DFT results

the reaction MoO2F2* + Al* → MoO2F* + AlF* on Mo(110)
functional: rev-vdW-DF2
remark: this method missed its lab check
barrier height from the separately adsorbed reactants: 0.12 eV

reaction Ru(dmbd)* + O* → Ru(CH3C(CH)C(CH2)CH3)* + OH* on Ru(10-11), dmbd: 2,3-dimethylbutadiene
functional: optB88-vdW//rev-vdW-DF2
remark: the same calculation in rev-vdW-DF2 missed its lab check
barrier height from the separately adsorbed reactants: 1.60 eV

conversion of surface-bound cyclo[C(CHC)CCHCHCH] to cyclo[C(CHC)CCCHCH] by O adatoms, with OH* as co-product, on Rh(211)
functional: rev-vdW-DF2
remark: this method missed its lab check
barrier height from the separately adsorbed reactants: 1.52 eV

elementary step *Al(CH3)3Cl + *WCl5 → *Al(CH3)2Cl + *W(CH3)Cl5 on the W(110) surface
functional: rev-vdW-DF2
remark: this method missed its lab check; a bond is so stretched that an adsorbate may be little more than its pieces; the path may not begin at the reactant's pose; only an estimate, as no saddle converged; the top lies below the separated reactants or products
barrier height from the separately adsorbed reactants: 1.89 eV